| compound | space group | method | average distance d_avg from Rh to the 14 nearest atoms [Å] |
|---|---|---|---|
| Ni₄CuRhAl₈ | Cmmm, No. 65 | DFT (r2SCAN) | 2.674 |